DFT results

When CHC(O)CF(O)O adsorbed on Cu(111) is calculated with rev-vdW-DF2, the smallest bond length between C of the adsorbate and Cu of the surface is 1.98 Å, the smallest bond length between O of the adsorbate and Cu of the surface is 2.01 Å, the carbon–hydrogen bond length in the adsorbate is 1.10 Å, the largest C-C bond length inside the adsorbate is 1.58 Å, the longest C–O bond in the adsorbed species is 1.40 Å and the carbon–fluorine bond length in the adsorbate is 1.37 Å.